Simulation summary

W3MoS6Se2 in P-6m2, no. 187, neutral Vac_W center (next to 6 S), 36 atoms per supercell; r²SCAN+rVV10; theoretical largest spacing between adjacent energy levels near the Fermi level 0.530 eV; theoretical E_gap (HOMO-LUMO) 0.530 eV
Co2Pd2Ni in I4mm, no. 107; HSEsol; theoretical electronic band gap 0.00 eV
ScNbPd14 in P4/mmm; r²SCAN+SOC; near-Fermi-level density of states (DOS, window half-width ≈ 0.4 eV) 0.908 states/eV per atom
Au4Sn2Bi3(0 1 0) surface in C2/m, no. 12, 8.4 Å thin film; r²SCAN; work function φ 4.40 eV
Ca2VO4, (010) film, about 14 Å thick (on the ordered crystal's own axes), with Sr for the outermost Ca; HSE06; ionization potential (IP) 3.41 eV
MgCu2SiS2Se2 in C2, no. 5, As_S center, 1 of 8 replaced; r²SCAN+D3(BJ); ΔE_sub 2.07 eV
Pb4SSeTe2 in Cm, no. 8; vdW-DF3-opt1 (remark: doubtful: it includes the strain energy of another functional's geometry); ΔHf -0.48 eV per atom
Na6OTe2 in P-3m1, (10-10) surface, 11.8 Å film; HSE06; conduction band minimum below the vacuum level 2.90 eV
CdHg2Zn2S5 in Cm, no. 8; PET-OMat-S (machine-learned potential); ΔHf -0.49 eV per atom
tin sesquiselenide in R-3m, no. 166, 2D sheet, 1-layer slab; rVV10; near-Fermi-level density of states (DOS, window half-width ≈ 0.2 eV) 0.520 states/eV per atom
YZrP2 in R-3m, (10-10) surface, 8.8 Å film; rMS-RPBEl; near-Fermi-level density of states (DOS, window half-width ≈ 0.2 eV) 0.458 states/eV per atom
Ti6Ta2Mo(0001) surface in P-3, no. 147, 8.4 Å thin film; r²SCAN (remark: doubtful: it includes the strain energy of another functional's geometry); specific surface energy 2.26 J m⁻²
Pt3B in P6322, C substituting for B, 1 in 6; PBEsol; near-Fermi-level density of states (DOS, window half-width ≈ 0.4 eV) 0.422 states/eV per atom
lithium niobate-type magnesium metatitanate, Sb_Ti center, 1 of 8 replaced; PET-OMat-S (machine-learned potential); ΔE_sub 5.28 eV
HgZn3Se3Te in Pm, no. 6, S_Se center (next to 1 Hg and 3 Zn), 8.33% S-doped; M06-2X; theoretical largest spacing between adjacent energy levels near the Fermi level 3.699 eV; theoretical E_gap (HOMO-LUMO) 3.699 eV
Y2CuSe in Cmcm, no. 63; PBEsol; bulk modulus 79 GPa
Mg3Rh2Zn4(1 0 0) surface in C2/m, no. 12, 8.3 Å thin film; v2-sregTM; work function φ 3.86 eV
Y2PtGa2, thin (010)-oriented layer, slab thickness of about 8 Å, indexed in the ordered cell, Ga atoms nearest the surface replaced with Ge; r²SCAN; work function φ 3.74 eV
TaIrCuNi3 in R3m, no. 160; PBEsol; near-Fermi-level density of states (DOS, window half-width ≈ 0.4 eV) 0.953 states/eV per atom; Γ-point frequency of the computational cell's topmost phonon branch 436.3 cm⁻¹; mixing energy relative to TaIrCu4 and TaIrNi4 in the F-43m structure 11.40 meV/atom
Zr4MoGa3 in I4/mcm, no. 140; r²SCAN; bulk modulus 131 GPa
RuRhTe4 in P21/c, no. 14, neutral Vac_Te center (next to 2 Rh, 1 Ru and 1 Te), 24 atoms per supercell; HSE06; near-Fermi-level density of states (DOS, window half-width ≈ 0.4 eV) 0.304 states/eV per atom
Mo3VS6Se2 in Cm, neutral V-on-Mo antisite (next to 6 S), 24-atom cell; r²SCAN+D3(BJ); near-Fermi-level density of states (DOS, window half-width ≈ 0.4 eV) 0.269 states/eV per atom; near-EF spin polarization -27.02 %; total spin moment per cell 2.22 μ_B; largest on-site spin moment 0.737 μ_B
Y2Tl2SSe3 in P3m1, no. 156; r²SCAN; lattice parameter a 4.121 Å; cell length c 15.44 Å
Mg4LaCu in P-62m, neutral Mg vacancy (next to 2 Cu, 2 La and 8 Mg), 54-atom cell, from the pure elements; HSE06 (remark: doubtful: it includes the strain energy of another functional's geometry); ΔEf 1.22 eV
Ni3Bi2Se2 in C2/m, no. 12, Pt_Ni center (site 1 of 3), 1 of 12 replaced; TM (remark: doubtful: it includes the strain energy of another functional's geometry); ΔE_sub 0.01 eV
Ba2Sr4Bi3O2(1 0 0) surface in I4/mmm, no. 139, 7.6 Å thin film; PBEsol; specific surface energy 0.63 J m⁻²
Rb4AuICl2 in P2/m, Te substituting for Cl (site 2 of 2), 1 in 8; HSE06; ΔE_sub 3.19 eV
Mg2Ga(10-10) surface in P-62m, no. 189, 20.1 Å thin film; HSE06; near-Fermi-level density of states (DOS, window half-width ≈ 0.2 eV) 0.259 states/eV per atom
Ruddlesden-Popper barium orthostannate in I4/mmm, no. 139, As_O center (next to 1 Sn), 1 of 20 replaced; TM; total spin moment per cell 1 μ_B; largest on-site spin moment 0.336 μ_B
Mg2Sc3Pd3 in P63/mcm, no. 193, Zr_Sc center, 1 of 12 replaced; r²SCAN; lattice parameter a 7.944 Å; cell length c 5.497 Å; ⟨dNN⟩ (dopant site, 15-fold coordination) 3.197 Å; relative change in mean atomic volume -0.136 %
Fe3Al2Si in P-3m1, no. 164, Zn_Si center, 1 of 9 replaced; PBEsol (remark: doubtful); ΔE_sub 2.02 eV
CaPd2Sn(1 0 0) surface in Pna21, no. 33, 7.5 Å thin film; PBEsol; near-Fermi-level density of states (DOS, window half-width ≈ 0.2 eV) 0.545 states/eV per atom